Calculated properties

Q: What does PBEsol give for the (0001) face of Ta₄Mo₃ intermetallic (R3̄m, no. 166) (t_film = 6.5 Å)?
A: The calculated VBM–CBM gap is 0.0 eV.

Task: estimate the r2SCAN result for the (100) face of CaAl₄ intermetallic (I4/mmm, no. 139) (t_film = 10.7 Å).
Answer: calculated VBM–CBM gap 0.0 eV

Experimentally, WO3 (monoclinic, P21/c) has a band gap of 2.8 eV.
Q: What does EV93 give for tungstia (R3̄c, no. 167)?
A: The calculated VBM–CBM gap is 1.2 eV.

Task: estimate the HSE06 result for the (001) surface of AlSiP3 (Pnma) (6.1 Å film).
Answer: calculated VBM–CBM gap 1.9 eV

Q: What does HSE06 give for cotunnite-type calcium dihydride?
A: The calculated VBM–CBM gap is 4.1 eV.

Q: What does optPBE-vdW give for the (010) surface of MgSnPAs (Cc) (4.2 Å film)?
A: The calculated VBM–CBM gap is 1.4 eV.

Q: What does LDA give for the (0001) face of V₃Se₄ (vanadium selenide) (P6₃/m, no. 176) (t_film = 8.3 Å)?
A: The calculated VBM–CBM gap is 0.0 eV.

Q: What does HSE06 give for a (100) film of Ca2Cu2Ga (about 8 Å thick, with Cd for the outermost Ca)?
A: The calculated VBM–CBM gap is 0.0 eV.

Task: estimate the HSE06 result for BiSF (P6₃mc, no. 186).
Answer: calculated VBM–CBM gap 2.3 eV

Task: estimate the PBEsol+DMFT result for Hf₆FeAs₂ (hafnium iron arsenide) (P6̄2m, no. 189).
Answer: calculated VBM–CBM gap 0.0 eV

Task: estimate the r2SCAN+D3(BJ) result for the (001) face of AuBiO₂ (gold bismuth oxide) (P2₁/m, no. 11) (t_film = 11.8 Å).
Answer: calculated VBM–CBM gap 1.7 eV

Task: estimate the HSE06 result for a film with its surfaces parallel to the (001) planes of calcium iridate (≈10-Å-thick layer).
Answer: calculated VBM–CBM gap 0.0 eV

Task: estimate the BEEF-vdW result for the (10-10) surface of MoNi3 (P63/mmc) (4.3 Å film).
Answer: calculated VBM–CBM gap 0.0 eV

Task: estimate the GW (G₀W₀@r2SCAN) result for Ba2SbSnP (P21/m).
Answer: calculated VBM–CBM gap 0.6 eV

Task: estimate the HSE06 result for the (11-20) surface of HgGeS (P3m1) (8.9 Å film).
Answer: calculated VBM–CBM gap 1.1 eV

Q: What does HSE06 give for a film with its surfaces parallel to the (100) planes of Sc₃SiN (slab thickness of about 9 Å, indexed in the ordered cell, Sc atoms nearest the surface replaced with Lu)?
A: The calculated VBM–CBM gap is 0.0 eV.

Task: estimate the rMS-RPBEl result for a (110) film of Mg2Rh (about 11 Å thick, with Ti for the outermost Mg).
Answer: calculated VBM–CBM gap 0.0 eV

Q: What does r2SCAN give for the (110) face of Ge₂SbTe₄ (C2/m, no. 12) (t_film = 3.9 Å)?
A: The calculated VBM–CBM gap is 0.0 eV.

Q: What does HSEsol give for the (100) face of ordered Mg₀.₂Cd₀.₄Hg₀.₄S (Imm2, no. 44) (t_film = 4.1 Å)?
A: The calculated VBM–CBM gap is 2.5 eV.

Task: estimate the LDA result for MgTi₂Mo intermetallic (P4/mmm, no. 123).
Answer: calculated VBM–CBM gap 0.0 eV

Task: estimate the r2SCAN+SOC result for V2Ru2Ga (Cmcm).
Answer: calculated VBM–CBM gap 0.0 eV

Q: What does HSE06 give for the (001) surface of CaMg4Ag2 (P42/mnm) (4.5 Å film)?
A: The calculated VBM–CBM gap is 0.0 eV.

Q: What does PBEsol give for the (112̄0) face of Sc₂N (scandium nitride) (R3̄m, no. 166) (t_film = 8.0 Å)?
A: The calculated VBM–CBM gap is 0.0 eV.

Task: estimate the WC result for BaInSb (barium indium antimonide) (Pnma, no. 62).
Answer: calculated VBM–CBM gap 0.0 eV